a bilayer of α-In2Se3-type Ga2Se3 (fourfold side down) on α-In2Se3-type Ga2Se3 (fourfold side up) in AcBbA AbBcA stacking, sites lettered from the bottom, anions in capitals
functional: optB86b-vdW
remark: not checked against measurements; sensitive to the choice of valence shells
bilayer energy minus that of the AcBbA BcCaB stacking order: 76.10 meV per unit cell
d_int (distance between the layers' facing atomic planes): 3.880 angstrom

a bilayer of α-In2Se3-type In2S3 (fourfold side down) on α-In2Se3-type In2S3 (fourfold side up) midway between AcBbA BcCaB and AcBbA CaAbC stacking, sites lettered from the bottom, anions in capitals
functional: r²SCAN+rVV10
remark: not checked against measurements; a layer's own planes slip at some shifts, so it may keep its form only by symmetry
bilayer energy minus that of the AcBbA BcCaB stacking order: 20.21 meV per unit cell
d_int (distance between the layers' facing atomic planes): 3.165 angstrom

bilayer of α-In2Se3-type Ga2S3 (fourfold side down) on α-In2Se3-type Ga2S3 (fourfold side up) midway between AcBbA BcCaB and AcBbA CaAbC stacking, sites lettered from the bottom, anions in capitals
functional: optB86b-vdW
remark: not checked against measurements; sensitive to the choice of valence shells
bilayer energy minus that of the AcBbA BcCaB stacking order: 14.40 meV per unit cell
d_int (distance between the layers' facing atomic planes): 3.244 angstrom

bilayer of α-In2Se3 (fourfold side down) on α-In2Se3 (fourfold side up) in AcBbA AbBcA stacking, at -1% biaxial strain, sites lettered from the bottom, anions in capitals
functional: rev-vdW-DF2
remark: not checked against measurements; a layer's own planes slip at some shifts, so it may keep its form only by symmetry; sensitive to the choice of valence shells
bilayer energy minus that of the AcBbA BcCaB stacking order: 88.48 meV per unit cell
d_int (distance between the layers' facing atomic planes): 3.818 angstrom